First-principles data

When Cs3Sb2Br9 (P-3m1) is calculated with r2SCAN+rVV10, the energy above the convex hull is 0.0 meV per atom, the cohesive energy is 2.87 eV atom⁻¹, the theoretical density is 4.41 g/cm3 and the formation energy per atom including spin-orbit coupling is -1.342 eV atom⁻¹.

When BaVO₃ (No. 221) is calculated with r2SCAN+U, the magnetization is 0.19 T and the degree of spin polarisation at the Fermi energy is 100 %.